| compound | case | functional | remark | diffusion activation energy of the defect (charge state +1, 100–400 °C) [eV] | log10 of the frequency factor D_0 for diffusion in cm²/s, charge +1, 100–400 °C |
|---|---|---|---|---|---|
| H interstitial in amorphous InGaZnO4 | structure 5, 168 atoms per cell | HSE06 (relaxed in HSE06) + transition-state theory with r2SCAN prefactors | a learned potential made the glass; the activation energy is too high, to judge by measurements | 1.18 | -2.1 |